MoO3-II, substitutional Sn impurity at the Mo site, 1 in every 8 substituted | HSE06 (remark: doubtful: it includes the strain energy of another functional's geometry) | energy of substitution 5.92 eV
Ir5InGa4 (space group P4/mmm) | SevenNet-0 (machine-learned potential) | formation energy from the elements -0.34 eV atom⁻¹
GaIrV (space group P-62m), (10-10) surface, 18.6-Å-thick slab | HSE06 | electron work function 4.50 eV
ZnBr2 (space group I-42d), substitutional Cd impurity at the Zn site, 1 in every 10 substituted | PBEsol | energy of substitution 0.20 eV